DFT results

| Formula | Symmetry | System | Theory | Remark | Calculated E_gap [eV] | measured |
|---|---|---|---|---|---|---|
| rhombohedral Ge2MnTe4 | No. 166 | +1.5% biaxial strain in the (0001) plane, other dimensions held | rev-vdW-DF2 | - | 0.00 | - |
| rhombohedral O8SbTi3Zn2 | No. 166 | on the lattice of Zn2SbNi3O8 | PBEsol+DMFT | - | 0.00 | - |
| CoGe2 | Cmce | +2% uniaxial strain along [100] | BEEF-vdW | - | 0.00 | unstrained CoGe2 (phase not stated): band gap = 0 eV (metallic, no gap) |
| orthorhombic AsB7N3P3 | No. 44 | at 12 GPa | DFT-HSE06 | - | 1.00 | - |
| rhombohedral HfO10Ti2Zr2 | No. 160 | - | DFT-r2SCAN | - | 2.20 | - |
| AgZn4As3 | R-3m | - | DFT-r2SCAN | doubtful: so small a gap may close between the k-points | 0.08 | - |
| rhombohedral Sc8Se3Sn4Te | No. 166 | - | DFT-HSE06 | - | 0.00 | - |
| orthorhombic C4H10NO5Re | No. 29 | at 0.5 GPa | HSE06+D3 | - | 5.28 | - |
| tetragonal CoCu8Ni2Ru | No. 139 | - | HLE17 | - | 0.00 | - |
| tetragonal CoHg4Y5 | No. 123 | - | DFT-HSE06 | - | 0.00 | - |
| triclinic AgBr6Se2 | No. 2 | at 1 GPa | DFT (LDA) | - | 0.00 | - |
| L12 AlNi3 | - | -1.6% uniaxial strain along [111] | DFT-HSE06 | - | 0.00 | unstrained AlNi3 (Cu3Au type, Pm-3m): band gap = 0 eV (a metal, no gap) |